Simulation summary

compound  symmetry  theory  result
C5H4N2O3S2  No. 2  r2SCAN+rVV10  n-type DOS effective mass 2.6 m_e; effective density of states for electrons at T = 300 K 1.1e+20 cm⁻³; energy separation to the next conduction band 0.10 eV; mh* 1.9 m_e; mh* (DOS) 3.0 m_e; NV (300 K) 1.3e+20 cm⁻³
Sr3FeN3  No. 63  r²SCAN  n-type DOS effective mass 4.7 m_e; effective density of states for electrons at T = 300 K 2.6e+20 cm⁻³; E(next same-spin CB) − E(lowest CB) 0.10 eV; mh* 1.7 m_e; mh* (DOS) 2.4 m_e; NV (300 K) 9.4e+19 cm⁻³